Computed values

At the RPBE level, Ir (space group Fm-3m, no. 225) (one-dimensional strain normal to (111), laterally clamped) (remark: not checked against measurements; in r2SCAN an instability sets in before the peak) shows an ideal strength in uniaxial strain (first peak of the true stress) of 46.8 GPa and an engineering tensile strain at the peak stress of 18 %.
At the B2GP-PLYP-D3(BJ)//ωB97X-D3(BJ) level, the gas-phase dissociative ionization e⁻ + IrCp(CO)(PMe3) → IrCp(CO)⁺ + PMe3 + 2 e⁻ (remark: not checked against measurements) shows a thermochemical threshold energy at 0 K of 10.42 eV.
At the RPBE ΔSCF on r2SCAN+rVV10 geometries level, an O atom (bonded to H and C; donating an H bond to O) of intact adsorbed acetylacetone (enol) on bare Co(0001) surface (surface coverage 1.19 nm⁻²) (remark: its lab check passed, but had no case like this) shows a core-level O 1s binding energy (from the Fermi level, calibrated to one measured line) of 532.26 eV.
According to ωB97M-V//ωB97X-D3(BJ), the electron-induced dipolar dissociation of gaseous GeBrI into I⁻ and GeBr⁺ (remark: not checked against measurements) has a thermochemical threshold energy at 0 K of 6.95 eV.
According to transition-state theory on r2SCAN+rVV10, the reaction O-H* + HfCl4 → O-HfCl3* + HCl at a full inhibitor layer of pivalic acid (bound by tBuCOOH + OH* → C5H9O2* + H2O; 2.8 per nm²), less one molecule per cell, on a-SiO$_2$ (4.1 OH/nm²) (A = 1.45 nm², P = 10 Pa) (remark: not checked against measurements; one patch of a glass that a learned potential made; the slab has a lower form; with estimated vibrations) has a Arrhenius activation energy of the reaction from the adsorbed state (250 °C) of 0.53 eV, a log10 of the prefactor of the reaction from the adsorbed state in s⁻¹ (250 °C) of 13.1, a log10 of the rate constant of the reaction from the adsorbed state in s⁻¹ (250 °C) of 8.0, a log10 of the reverse rate constant in s⁻¹ (250 °C) of 10.1, a Arrhenius activation energy of desorption of the gaseous product (250 °C) of 0.38 eV and a log10 of the prefactor of desorption of the gaseous product in s⁻¹ (250 °C) of 15.6.
At the RPBE on rescaled r2SCAN geometries level, the point defect C$_{i}$ in N1 Ti2 (space group P4$_2$/mnm, no. 136) (C pushes one N aside and takes its lattice position, CH$_4$/H$_2$ atmosphere at 1 bar of each gas, barring compound formation) (remark: not checked against measurements; the lowest interstitial has a host atom off its site, which may take a high barrier to reach; in the undisturbed crystal it would dissolve less, bind to vacancies much more strongly and perhaps move faster; beyond the dilute limit, so only a formal value) shows a log10 of the solubility in C atoms per host atom (400 °C) of 0.7 and a log10 of the solubility in C atoms per host atom (800 °C) of 2.8.
According to DFT (r2SCAN), fluorine substituting for oxygen in amorphous indium gallium zinc oxide (In:Ga:Zn = 1:3:6) (charge -1, as a fluoride ion, with two electrons trapped near it, with F bonded to In at 2.32 Å, In at 2.34 Å, Zn at 2.40 Å, In at 2.49 Å) (remark: a learned potential made the glass) has a highest harmonic wavenumber of the defect's atoms, with the host held of 301 cm-1 and a Bader charge of that F of -0.83 e.
According to HSE06 + transition-state theory with a kT/h prefactor, ordinary oxygen site in the vicinity of the interface of amorphous SiO$_2$ on amorphous InGaZnO$_4$, model #2 (3.4 Å into the amorphous InGaZnO4 from interface 2, total charge +1, reaction: O-H → H on another O, sought towards the channel's middle) (remark: one path at one site in one model; an end point may not be fully relaxed; not checked against measurements) has a log10 of the zero-point-corrected forward rate per second (at 125 °C) of 8.3 and a log10 of the zero-point-corrected forward rate per second (at 400 °C) of 10.4.
According to RPBE//r2SCAN+rVV10, the reaction C4H10N* → C4H9* + HN* at a full inhibitor layer of butylamine (bound by BuNH2 → C4H10N* + ½ H2; 6.1 per nm²) on bare W(110) (1.48 nm² cell) (remark: r2SCAN+rVV10 missed its lab check on layers' densities and losses; the products may lie far above their lowest places) has a reaction energy (to the adsorbed products) of -0.02 eV.
According to RPBE + Boltzmann transport, Ca1 Zn5 (space group P6/mmm, no. 191) (remark: the same calculation in r2SCAN missed its lab check) has a phonon-limited resistivity at 673 K (along a) of 42.9 μΩ cm, a phonon-limited resistivity at 673 K (along c) of 27.5 μΩ cm and a phonon-limited resistivity at 673 K (averaged over directions) of 36.2 μΩ cm.
At the PBEsol + harmonic transition-state theory on rescaled r2SCAN geometries and vibrations level, diffusion of interstitial B in Ru1 Si1 (space group Pm-3m, no. 221) (remark: not checked against measurements; most of the impurity would be trapped at vacancies, so a measured diffusivity would be lower) shows a log10 of the diffusivity in m²/s (100 °C) of -27.7, a log10 of the diffusivity in m²/s (400 °C) of -18.0, a log10 of the diffusivity in m²/s (800 °C) of -13.6, an activation energy of diffusion (Arrhenius slope at 400 °C) of 1.61 eV and a log10 of the diffusion prefactor D0 in m²/s (400 °C) of -6.0.
At the r2SCAN ΔSCF on r2SCAN+rVV10 geometries level, a surface N atom (bonded to 5 Ti, and to B of the adsorbate; 0.1 Å above the adsorbate-free surface's top heavy atom) beside intact adsorbed BF3 on bare TiN (100) substrate (surface coverage 0.86 nm⁻²) (remark: its lab check passed, but had no case like this) shows a core-level N 1s binding energy (from the Fermi level, calibrated to one measured line) of 397.28 eV, a core-level N 1s binding-energy shift (relative to the substrate's own line) of 0.06 eV, an initial-state part of the N 1s shift (relative to the substrate's own line) of -0.34 eV and a final-state (screening) part of the N 1s shift (relative to the substrate's own line) of 0.40 eV.
At the PBEsol (partly with r2SCAN force constants) + T-matrix and Boltzmann transport level, the point defect Sc$_{Ga}$ in Ga1 N1 (direction-averaged, at a neutral defect density of 1e20 cm^-3) (remark: the same calculation in r2SCAN missed its lab check; from a small supercell, whose images affect the defect strongly) shows a lattice thermal conductivity at 300 K (free paths limited by boundaries to 20 nm) of 19.0 W/(m K), a lattice thermal conductivity at 300 K (free paths limited by boundaries to 100 nm) of 49.0 W/(m K) and a lattice thermal conductivity at 300 K (free paths limited by boundaries to 1000 nm) of 101 W/(m K).
According to DFT (r2SCAN), the La adatom on the La-terminated C15 Al$_2$La(331) surface (most stable bulk-truncated termination) (remark: not checked against measurements; its lowest form is La on Al's site plus Al adatom; uses lower magnetic states in which it wasn't relaxed; this ideal face wouldn't be stable in equilibrium) has a Vineyard attempt frequency (along [-110]) of 2.1 THz and a magnitude of the saddle's imaginary frequency (along [-110]) of 1.0 THz.
At the hybrid DFT (HSE06) level, the point defect Ta$_{i}$ in corundum-type Ga$_2$O$_3$ shows a distance from the Ta atom to its nearest neighbour, O (charge +5) of 1.86 Å and a distance from the Ta atom to its nearest neighbour, O (charge +3) of 1.90 Å.
According to LAK + Landauer transport, B at the Σ7 (21-30)[0001] STGB of Ru (hcp) (interstitial segregant, 1.64 atoms/nm² of boundary) (remark: the same calculation in r2SCAN missed its lab check on pure metals' clean boundaries; may not be converged) has a specific resistance added to the clean boundary's of 0.044 fΩ m², a specific resistance of 0.622 fΩ m², a mean electron reflection probability of 47.8 % and a Landauer conductance per area of 0.7677 ×10¹⁵ S/m².